Computed values

crystal, case, method, remark, "passivation reaction energy at the midgap Fermi level of amorphous InGaZnO4, chemical potential set by H2 molecules (negative if exothermic) [eV]"
Ga vacancy with added 3 H near the interface of amorphous SiO2 on amorphous InGaZnO4 (model 2), 2.4 Å into the amorphous InGaZnO4 from interface 1, HISS, one site in one model; includes a wider rearrangement of the stack; not checked against measurements, -6.05
substitutional Hf on an Ga site with added H near the amorphous Al2O3/amorphous InGaZnO4 interface, 3.8 Å into the amorphous InGaZnO4 from interface 1, HISS, one site in one model; includes a wider rearrangement of the stack; not checked against measurements, -2.37